Fe4CoB2P (I4/mcm) | r²SCAN | plasma frequency ω_p: 3.59 eV | rms Fermi velocity ⟨v_F²⟩^(1/2): 2.42 ×10⁵ m/s | resistivity–mean free path product (ρλ): 12.5 ×10⁻¹⁶ Ω m² | minimum plasma frequency: 3.29 eV | highest plasma frequency ω_p in any direction: 3.72 eV | ρλ product along the best axis: 11.9 ×10⁻¹⁶ Ω m²
Pd3CuAu4 (C2/m) | r²SCAN | plasma frequency ω_p: 6.11 eV | rms Fermi velocity ⟨v_F²⟩^(1/2): 8.70 ×10⁵ m/s | resistivity–mean free path product (ρλ): 11.8 ×10⁻¹⁶ Ω m² | minimum plasma frequency: 5.86 eV | highest plasma frequency ω_p in any direction: 6.41 eV | ρλ product along the best axis: 10.6 ×10⁻¹⁶ Ω m²
Pd2Pt4Cu (C2/m) | r²SCAN | plasma frequency ω_p: 4.11 eV | rms Fermi velocity ⟨v_F²⟩^(1/2): 2.76 ×10⁵ m/s | resistivity–mean free path product (ρλ): 10.0 ×10⁻¹⁶ Ω m² | minimum plasma frequency: 3.63 eV | highest plasma frequency ω_p in any direction: 4.43 eV | ρλ product along the best axis: 8.84 ×10⁻¹⁶ Ω m²
Ba3In4Sn4 (Immm) | r²SCAN | plasma frequency ω_p: 3.43 eV | rms Fermi velocity ⟨v_F²⟩^(1/2): 6.32 ×10⁵ m/s | resistivity–mean free path product (ρλ): 29.5 ×10⁻¹⁶ Ω m² | minimum plasma frequency: 2.80 eV | highest plasma frequency ω_p in any direction: 3.76 eV | ρλ product along the best axis: 23.3 ×10⁻¹⁶ Ω m²
YRuIn (P-62m) | r²SCAN | plasma frequency ω_p: 2.88 eV | rms Fermi velocity ⟨v_F²⟩^(1/2): 2.77 ×10⁵ m/s | resistivity–mean free path product (ρλ): 18.3 ×10⁻¹⁶ Ω m² | minimum plasma frequency: 2.62 eV | highest plasma frequency ω_p in any direction: 3.01 eV | ρλ product along the best axis: 18.1 ×10⁻¹⁶ Ω m²
Ag2InGa3 (R-3m) | r²SCAN | plasma frequency ω_p: 6.83 eV | rms Fermi velocity ⟨v_F²⟩^(1/2): 10.0 ×10⁵ m/s | resistivity–mean free path product (ρλ): 11.3 ×10⁻¹⁶ Ω m² | minimum plasma frequency: 6.14 eV | highest plasma frequency ω_p in any direction: 7.15 eV | ρλ product along the best axis: 10.1 ×10⁻¹⁶ Ω m²
Sc8PdZn2 (C2/m) | r²SCAN | plasma frequency ω_p: 1.87 eV | rms Fermi velocity ⟨v_F²⟩^(1/2): 1.87 ×10⁵ m/s | resistivity–mean free path product (ρλ): 28.0 ×10⁻¹⁶ Ω m² | minimum plasma frequency: 1.67 eV | highest plasma frequency ω_p in any direction: 2.17 eV | ρλ product along the best axis: 21.9 ×10⁻¹⁶ Ω m²
VRhPt2 (P4/mmm) | r²SCAN | plasma frequency ω_p: 5.18 eV | rms Fermi velocity ⟨v_F²⟩^(1/2): 3.89 ×10⁵ m/s | resistivity–mean free path product (ρλ): 7.87 ×10⁻¹⁶ Ω m² | minimum plasma frequency: 4.94 eV | highest plasma frequency ω_p in any direction: 5.30 eV | ρλ product along the best axis: 7.62 ×10⁻¹⁶ Ω m²